Calculated properties

Within strained cells' stresses (r2SCAN+rVV10), CdI2-type SiS2 (P-3m1, #164) (temperature: 300, bands: hse06, carriers: holes, doping: 19) is found to have a longitudinal modulus, as AMSET was given it of 89 GPa.
Within r2SCAN, alumotantite (AlTaO4) is found to have an electronic permittivity of 4.49, a lowest optical vibration at Γ of 90 cm⁻¹ and a highest vibration at Γ, with the longitudinal shift of 870 cm⁻¹.
Within r2SCAN, the (10-17) surface plane of rhombohedral Fe8Al3 (R-3m, #166) is found to have a surface energy of 2.20 J/m².
Within r2SCAN, the (001) surface plane of orthorhombic Sr3Mg7Ga4 (Immm, #71) is found to have a surface energy of 0.82 J/m².
Within r2SCAN, intrinsic part, bands filled at 300 K, WRu3 (P63/mmc) is found to have a spin Hall conductivity in r2SCAN with the spin along its own flow of 188 ħ/e S/cm and a spin Hall conductivity in r2SCAN of 215 ħ/e S/cm.
The (010) surface plane of monoclinic Ag2HgSnTe2S2 (C2, #5) was studied in r2SCAN (remark: may be polar), where its surface energy equals 0.29 J/m².
Within r2SCAN, MgHf3N4 (Pm-3m) is found to have a shear modulus of 190.9 GPa and a Young's modulus of 460 GPa.
rhombohedral GaVO3 (R-3, #148) was studied in r2SCAN+U, where its formation energy equals -2.32 eV per atom.
Within r2SCAN, Pt3Au (R-3m) is found to have a shear modulus of 48 GPa and a Young's modulus of 136 GPa.
Within r2SCAN, Ca2RuIrO6 (P21/c) is found to have a reflectance at 58.4 nm by TDDFT of 7.7 %, a reflectance at 30.4 nm by TDDFT of 3.89 %, a depth of absorption at 58.4 nm by TDDFT of 8.0 nm and a depth of absorption at 30.4 nm by TDDFT of 10.6 nm.
rhombohedral V3N2 (R-3c, #167) was studied in r2SCAN, where its shear modulus equals 137 GPa and its Young's modulus equals 356 GPa.
Within Boltzmann equation in PET-MAD, on a structure that the potential relaxed and DFT didn't, Ga3O3(AsO4) (R3m) (temperature: 300) is found to have a share of the lattice thermal conductivity that is tunnelling between modes at 300 K by the Boltzmann equation in a learned potential of 10.08 %, a share of the heat-carrying phonons' scattering that is by four-phonon collisions at 300 K by the Boltzmann equation in a learned potential of 19.7 %, a free path beyond which half of the heat is carried at 300 K by the Boltzmann equation in a learned potential of 24.3 nm, a lattice thermal conductivity along a at 300 K by the Boltzmann equation in a learned potential of 4.16 W/(m K), a lattice thermal conductivity along b at 300 K by the Boltzmann equation in a learned potential of 4.16 W/(m K) and a lattice thermal conductivity along c at 300 K by the Boltzmann equation in a learned potential of 4.59 W/(m K).